HSE06 on r2SCAN+rVV10 geometries gives a free-standing (001) slab of tetragonal (P42/nmc) HfO2 with 6 cation layers (indices referred to a 3.6 × 3.6 × 5.2 Å cell, 1 × (2 N substituting for 3 O) per 25 Å² surface cell on each side) (remark: not checked against measurements; the film left that phase as it relaxed, and what it became depends on the search; the k-mesh can miss a band edge) an average ionization potential of the two surfaces of 7.65 eV, an electron affinity χ (two-surface average) of 3.09 eV and a calculated band gap Eg (counting any surface states) of 4.56 eV.